Within HSE06 on r2SCAN geometries, the 24 In atoms in InGaZnO₄ (amorphous, low density, 4.75 g/cm³) (defect-free, melt-quenched sample 5) (remark: such values missed their lab check, which had only other elements; a learned potential made the glass) is found to have a mean absolute C_Q(¹¹⁵In) (all sites) of 246 MHz, a ⟨abs(C_Q)⟩ of ¹¹⁵In over the 21 sites with 5 In–O bonds each of 245 MHz and a ⟨abs(C_Q)⟩ of ¹¹⁵In over the 3 sites with 6 In–O bonds each of 250 MHz.